Calculated properties

HSE06 hybrid DFT run on an O dangling bond (backed by one Si) near the interface of SiO2 on Si(111), 4.2 Å into the amorphous SiO2 from interface 1 (remark: one site in one model; one charge is only metastable; the defect moves or rebonds away from this site; a nearby site is lower; a lower state of another sort isn't counted; its rebonding leaves an atom further out short of a bond; this method missed its lab check) finished: transition level above valence band of Si (0/-1) = 2.35 eV